Simulation summary

With r²SCAN, we obtain for a two-dimensional structure of Hf1 Pt1 S3 Se1 (remark: doubtful) an ionization energy of 6.42 eV.
Calculations on a two-dimensional structure of rhombohedral Ca1 Mg1 P2 Se6 (space group R3, rhombohedral) (4-layer-thick film) with r2SCAN+D3(BJ) yield an ionization energy of 6.49 eV.
Calculations on the (0 1 0) facet of orthorhombic magnesium hafnium oxide MgHf2O5 (space group Cmcm, orthorhombic) (t_film = 10.3 Å) with GGA-PBEsol yield an ionization energy of 7.11 eV.
With HISS, we obtain for the (0 1 0) facet of monoclinic Al3 Ga1 P2 Sb2 (space group Cm, monoclinic) (t_film = 10.3 Å) an ionization energy of 5.84 eV.
Calculations on the (11-20) facet of rhombohedral potassium sodium mercury bromide KNaHg2Br6 (space group R-3, rhombohedral) (t_film = 3.6 Å) with LDA yield an ionization energy of 6.37 eV.
Calculations on a two-dimensional structure of rhombohedral magnesium bismuth telluride MgBi2Te4 (space group R-3m, rhombohedral) (2-layer-thick film) with r2SCAN+rVV10 yield an ionization energy of 5.14 eV.
Calculations on the (10-10) facet of trigonal magnesium zinc oxide MgZn2O3 (space group P-3m1, trigonal) (t_film = 10.4 Å) with r2SCAN+D3(BJ) yield an ionization energy of 5.28 eV.
Calculations on the (010) surface of Cu2HfS3 (space group P21/m) (9.1 Å film) with GGA-PBEsol yield an ionization energy of 5.15 eV.
Calculations on the (100) surface of In2Ga3Sb5 (space group I-4m2) (4.4 Å film) with HSE yield an ionization energy of 5.07 eV.
With GGA-PBEsol, we obtain for a slab cut parallel to the (11-20) plane of Cl6 Ge1 Sc1 Tl1 (≈10-Å-thick layer, indices in the ordered crystal's lattice basis) an ionization energy of 6.59 eV.
With HSE, we obtain for the (1 1 0) facet of monoclinic I1 S2 Sb1 Sr1 (space group P2_1/m, monoclinic) (t_film = 4.2 Å) an ionization energy of 6.48 eV.
With GGA-PBEsol, we obtain for the (010) surface of Ba2Se3 (space group Cmc21) (13.2 Å film) an ionization energy of 4.34 eV.
With HSE, we obtain for the (1 0 0) facet of monoclinic SrSeO3 (strontium selenite) (space group P2_1/m, monoclinic) (t_film = 16.9 Å) an ionization energy of 5.95 eV.
With r²SCAN, we obtain for the (11-20) facet of trigonal sodium lithium beryllium phosphide NaLiBe2P2 (space group P-3m1, trigonal) (t_film = 7.3 Å) an ionization energy of 4.68 eV.
With optPBE-vdW, we obtain for the (1 1 0) facet of monoclinic barium tin oxide Ba2Sn3O8 (space group C2/m, monoclinic) (t_film = 5.7 Å) an ionization energy of 5.04 eV.
With HSE, we obtain for the (010) surface of HfH2Se2 (space group C2/m) (11.4 Å film) an ionization energy of 6.21 eV.
Calculations on the (11-20) surface of In3Ga2As4Sb (space group R3m) (4.2 Å film) with LDA yield an ionization energy of 5.30 eV.
Calculations on the (1 0 0) facet of tetragonal barium hafnium selenide Ba2HfSe4 (space group I4/mmm, tetragonal) (t_film = 12.8 Å) with HISS yield an ionization energy of 5.11 eV.
Calculations on a two-dimensional structure of monoclinic As1 S2 Sb2 (space group C2/m, monoclinic) (3-layer-thick film) with LDA yield an ionization energy of 4.58 eV.
Calculations on the (1 0 0) facet of orthorhombic cadmium zinc sulfide CdZnS2 (space group Pmn2_1, orthorhombic) (t_film = 5.9 Å) with HSE yield an ionization energy of 6.73 eV.
With HSE, we obtain for a sheet of PbFI (space group P4/nmm) (2 layers) an ionization energy of 7.02 eV.
With LDA, we obtain for the (11-20) facet of hexagonal Ca2 Ge1 Si1 Zn2 (space group P-6m2, hexagonal) (t_film = 4.2 Å) an ionization energy of 3.50 eV.
Calculations on the (0 1 0) facet of orthorhombic radium strontium cadmium antimonide RaSrCdSb2 (space group Cmc2_1, orthorhombic) (t_film = 9.4 Å) with GGA-PBEsol yield an ionization energy of 2.48 eV.
Calculations on the (10-10) surface of Rb2AgRhCl6 (space group P-3m1) (12.0 Å film) with HSE yield an ionization energy of 6.07 eV.